Calculations on Sc on Mg's site in MgO [Fm-3m] (charge 0, spin 1/2, about D4h symmetry, nucleus: Mg with 6 O at 2.10 to 2.11 Å, 2.98 Å from the atom with the most spin, mean of 4 alike) with PBEsol on HSE06 geometries (remark: not a gapped ground state in this method; the isotropic part lacks core polarization) yield a ²⁵Mg Fermi contact term a_iso of -4.37 MHz and a b(²⁵Mg) = (A∥ − a)/2 of -0.13 MHz.